First-principles data

| formula | space group | functional | remark | ratio of bulk modulus to shear modulus | longitudinal elastic wave velocity (vl) [km s⁻¹] | transverse acoustic velocity [km s⁻¹] | Debye-averaged speed of sound [km s⁻¹] | θ_Debye [K] | minimum lattice thermal conductivity κ_min [W/(m K)] | measured |
|---|---|---|---|---|---|---|---|---|---|---|
| arsenolite (As4O6) | - | r²SCAN+rVV10 | - | 1.29 | 2.71 | 1.67 | 1.85 | 217 | 0.52 | As4O6 (phase not stated): Debye temperature 140 K (calorimetric, Debye fit near T = 0.3 theta) |
| La5As4Se | Immm | r²SCAN+rVV10 | metallic, and in good metals electrons carry most of the heat | 1.66 | 4.64 | 2.68 | 2.98 | 288 | 0.59 | - |
| LaHO | P4/nmm, No. 129 | r2SCAN | - | 1.88 | 5.59 | 3.12 | 3.47 | 414 | 1.1 | - |
| Ba2PdAuIn4 | Amm2 | r2SCAN | metallic, and in good metals electrons carry most of the heat | 2.30 | 3.05 | 1.60 | 1.79 | 175 | 0.38 | - |
| C12H18N8O6 | P-1, No. 2 | r²SCAN+rVV10 | - | 3.05 | 3.83 | 1.83 | 2.06 | 299 | 0.99 | - |
| Zr2NbTe6 | C2/m, No. 12 | r²SCAN+rVV10 | metallic, and in good metals electrons carry most of the heat | 1.84 | 2.75 | 1.54 | 1.72 | 164 | 0.33 | - |
| CaCu2O4 | Pmna, No. 53 | r2SCAN | - | 2.26 | 5.63 | 2.97 | 3.32 | 429 | 1.2 | - |
| MgRuSbO6 | P42nm | r2SCAN | - | 2.06 | 7.38 | 4.00 | 4.47 | 598 | 1.7 | - |
| ZrTiIr2 | Cmcm | r2SCAN | metallic, and in good metals electrons carry most of the heat | 3.23 | 4.75 | 2.22 | 2.50 | 292 | 0.78 | - |
| Ni9Zn2Al | P4/mmm, No. 123 | r2SCAN | metallic, and in good metals electrons carry most of the heat | 2.32 | 5.98 | 3.13 | 3.50 | 469 | 1.4 | - |
| NaTl2RhF6 | Fm-3m, No. 225 | r2SCAN | - | 2.29 | 3.43 | 1.80 | 2.01 | 242 | 0.64 | - |
| AgCu2GeS4 | I-42m, No. 121 | r2SCAN | metallic, and in good metals electrons carry most of the heat | 3.27 | 4.84 | 2.26 | 2.54 | 282 | 0.72 | - |
| NiSb(PO4)2 | P21/m, No. 11 | r²SCAN+U | - | 1.37 | 5.10 | 3.10 | 3.43 | 446 | 1.2 | - |
| Ge(SO4)2 | C2/m, No. 12 | r²SCAN+rVV10 | - | 1.82 | 3.71 | 2.09 | 2.32 | 300 | 0.82 | - |
| SrMgGa | C2/m, No. 12 | r2SCAN | metallic, and in good metals electrons carry most of the heat | 1.61 | 4.00 | 2.33 | 2.59 | 254 | 0.52 | - |
| BaGeSi | Pmmm | r2SCAN | metallic, and in good metals electrons carry most of the heat | 1.71 | 3.76 | 2.16 | 2.39 | 234 | 0.49 | - |
| NdHg2 | P6/mmm, No. 191 | r2SCAN | metallic, and in good metals electrons carry most of the heat | 2.22 | 2.97 | 1.58 | 1.76 | 179 | 0.40 | - |
| Sr2Ni2Rh | Immm, No. 71 | r2SCAN | metallic, and in good metals electrons carry most of the heat | 2.20 | 4.01 | 2.13 | 2.38 | 258 | 0.61 | - |
| FeCoRuGa | F-43m, No. 216 | r2SCAN | metallic, and in good metals electrons carry most of the heat | 2.41 | 5.88 | 3.04 | 3.40 | 437 | 1.2 | - |
| CrZrNbO6 | P42nm, No. 102 | r²SCAN+U | - | 2.13 | 8.18 | 4.39 | 4.91 | 647 | 1.9 | - |
| Y2Ru2Si2C | C2/m, No. 12 | r2SCAN | metallic, and in good metals electrons carry most of the heat | 1.78 | 6.17 | 3.50 | 3.89 | 453 | 1.1 | - |
| Ca3CuIn3Ge2 | P-62m, No. 189 | r2SCAN | metallic, and in good metals electrons carry most of the heat | 1.39 | 4.52 | 2.74 | 3.03 | 318 | 0.69 | - |
| Pb4Zr3TiO12 | Pm, No. 6 | r2SCAN | - | 2.40 | 4.99 | 2.58 | 2.89 | 355 | 0.96 | - |
| NbCoRu | P63/mmc | r2SCAN | metallic, and in good metals electrons carry most of the heat | 2.29 | 6.21 | 3.26 | 3.65 | 454 | 1.2 | - |
| NaHSO4·H2O | Cc, No. 9 | r2SCAN | - | 2.07 | 4.66 | 2.53 | 2.82 | 381 | 1.1 | - |
| Ca3Au4Si2 | C2/m | r2SCAN | metallic, and in good metals electrons carry most of the heat | 2.30 | 3.66 | 1.92 | 2.15 | 227 | 0.53 | - |
| CoNi2 | Pm, No. 6 | r2SCAN | metallic, and in good metals electrons carry most of the heat | 2.68 | 5.99 | 2.99 | 3.36 | 455 | 1.4 | - |
| Pd2Bi3 | R-3c, No. 167 | r²SCAN+rVV10 | metallic, and in good metals electrons carry most of the heat | 11.4 | 2.90 | 0.81 | 0.93 | 94 | 0.29 | - |
| Rb6HgSe4 | P63mc | r²SCAN+rVV10 | - | 2.33 | 2.70 | 1.41 | 1.58 | 141 | 0.28 | - |
| Ti5CuSb3 | P63/mcm | r2SCAN | metallic, and in good metals electrons carry most of the heat | 1.69 | 5.71 | 3.29 | 3.65 | 419 | 1.0 | - |
| Y3Sc4Rh4 | Immm, No. 71 | r2SCAN | metallic, and in good metals electrons carry most of the heat | 3.88 | 4.56 | 2.00 | 2.26 | 242 | 0.62 | - |
| La6ZnGe2S14 | P3, No. 143 | r2SCAN | - | 2.08 | 4.78 | 2.58 | 2.88 | 299 | 0.67 | - |